Calculations on germanium-doped 4H-SiC (P6_3mc) containing 1.3×10²¹ cm⁻³ of substitutional Ge_C (2.78% of that sublattice) (periodic array of neutral dopants, site beside 4 Si (quasi-cubic), at the undoped r2SCAN lattice, site symmetry 3m, no spin-orbit coupling) with LAK on r2SCAN geometries (remark: not checked against measurements; another form is close in energy, and other methods may prefer it; the valence band edge is ill-defined) yield a calculated mean energy of the lowest impurity band in the gap (above the valence band edge) of 0.21 eV, a calculated bottom of the lowest impurity band in the gap (above the valence band edge) of -0.04 eV, a calculated top of the lowest impurity band in the gap (above the valence band edge) of 0.72 eV, a filling of the lowest impurity band in the gap of 100 %, a share on Ge of the lowest impurity band in the gap of 26 % and a share on Ge's neighbors of the lowest impurity band in the gap of 18 %.